Calculated properties

## diffusion of the pair of substitutional S and a vacancy on Sc sites along the Σ5 (210)[001] symmetric tilt grain boundary in L12 Al3Sc
r2SCAN results
remark: not checked against measurements
segregation energy from the same defect in bulk Al3Sc (negative if bound): -1.32 eV